Computed values

compound  system  functional  remark  result
a-HfO2/a-SiO2 stack  model's only Hf atom bonded to five O in the amorphous HfO2 in a stack  PBEsol on HSE06 geometries  atoms' shifts narrowly missed their lab check; one small model of the interface; the frozen core made Hf's shifts 21% too large in test molecules  initial-state Hf 4f binding-energy shift (relative to the mean line inside the amorphous HfO2) -0.03 eV
a-HfO2/ML-MoS2  model's only Hf atom bonded to five O and one S in the amorphous HfO2 in a stack  PBEsol on HSE06+D3(BJ) geometries  atoms' shifts narrowly missed their lab check; one small model of the interface; the frozen core made Hf's shifts 21% too large in test molecules  initial-state Hf 4f binding-energy shift (relative to the mean line inside the amorphous HfO2) -0.14 eV
orthorhombic Hf0.5Zr0.5O2 slab between the (111) surfaces of two TiN electrodes  model's only Hf atom bonded to five O in the orthorhombic Hf0.5Zr0.5O2 in a stack  PBEsol on r2SCAN geometries  atoms' shifts narrowly missed their lab check; one small model of the interface; the stack's own moments are left out; the shift's zero is unsure by a few tenths of an eV; the frozen core made Hf's shifts 21% too large in test molecules  initial-state Hf 4f binding-energy shift (relative to the mean line 3 to 5.5 Å from the metal in the orthorhombic Hf0.5Zr0.5O2) -0.41 eV
amorphous HfO2 and amorphous SiO2 between TiN(001) electrodes with 1.7 more O per nm²  model's only Hf atom bonded to five O in the amorphous HfO2 in a stack  PBEsol on r2SCAN geometries  atoms' shifts narrowly missed their lab check; one small model of the interface; the shift's zero is unsure by a few tenths of an eV; the frozen core made Hf's shifts 21% too large in test molecules  initial-state Hf 4f binding-energy shift (relative to the mean line 3 to 5.5 Å from the metal in the amorphous HfO2) 0.25 eV